DFT results

According to HSE06, As$_{3}$Au$_{4}$Ba$_{2}$Ca$_{2}$P [Cm] (under an applied pressure of 2 GPa) has a theoretical band gap of 0.00 eV.
At the HSE06 level, As$_{4}$CdP$_{4}$Zn$_{3}$ [P1] shows a density of 4.811 g/cm³, a mean distance to the nearest neighbour of 2.370 Å, a lattice constant a of 5.740 Å, a lattice constant b of 5.863 Å, a lattice constant c of 8.459 Å and a mean distance from Cd to its 4 nearest neighbours of 2.652 Å.
At the RS-DDH level, Al$_{3}$InP$_{2}$Sb$_{2}$ [Cm] (-2% (001) biaxial strain) shows a theoretical band gap of 1.32 eV.
At the PET-MAD-S 1.6 (machine-learned potential) level, GeS$_{4}$Sn [P2$_{1}$] shows a formation energy of -0.35 eV/atom.
At the MACE-MPA-0 (machine-learned potential) level, AgHfTi [P4/nmm] shows a shear modulus (Hill average) of 42.61 GPa, a Young's modulus (Hill average) of 113.2 GPa, an elastic constant C11 of 181.9 GPa, an elastic constant C12 of 55.24 GPa, an elastic constant C13 of 98.06 GPa and an elastic constant C33 of 124.7 GPa.
At the PBEsol level, AuCoO$_{2}$ [R$\bar{3}$m] shows a volume of 10.8 Å³/atom.
At the HSE06+D3(BJ) level, SSe$_{2}$TeZr$_{2}$ [Pm] shows a bulk modulus of 39 GPa.
According to optB88-vdW, MoSnTi$_{6}$ [Pm$\bar{3}$] has a formation energy of -0.11 eV/atom.
According to HSE06@PBE, CuAu-ordered AlAs$_{2}$Ga (under an applied pressure of 2 GPa) has a theoretical smallest direct gap of 1.997 eV.
According to DD-r²SCANH, RbPbIrH6 [P3m1] (on the lattice of KPbIrH6) has a theoretical smallest direct gap of 3.856 eV.
According to PET-OMAD-S (machine-learned potential), BeCd$_{4}$SeTe$_{4}$ [I$\bar{4}$m2] has a volume of 30.3 Å³/atom.
According to r2SCAN, GeNi$_{5}$ [Cmmm] has a formation energy of -0.13 eV/atom.